Calculations on an α-In2Se3-type monolayer of In2Se3 (at +4% biaxial strain, uniform polarization reversal at fixed lattice, starting with the fourfold metal below and sixfold above, s is the path length over all atoms) with r²SCAN+rVV10 (remark: not checked against measurements) yield an energy relative to the start at s = 0.3 Å of 6.2 meV per 5-atom cell, an energy relative to the start at s = 0.61 Å of 21.3 meV per 5-atom cell, an energy relative to the start at s = 0.92 Å of 42.0 meV per 5-atom cell, an energy relative to the start at s = 1.24 Å of 63.3 meV per 5-atom cell, an energy relative to the start at s = 1.55 Å of 80.8 meV per 5-atom cell and an energy relative to the start at s = 1.86 Å of 93.1 meV per 5-atom cell.